Calculated properties

## step in which adsorbed CH₂NCCH and adsorbed O react to give adsorbed CHCNCH and adsorbed OH on Ru(101̄1)
optB88-vdW//rev-vdW-DF2 results
remark: not checked against measurements
energy of reaction with all species adsorbed separately: 0.73 eV

## CCCHCHCCHO* → CCCHCHCCO* + H* on Mo(111)
optB88-vdW//rev-vdW-DF2 results
remark: not checked against measurements
energy of reaction with all species adsorbed separately: -0.47 eV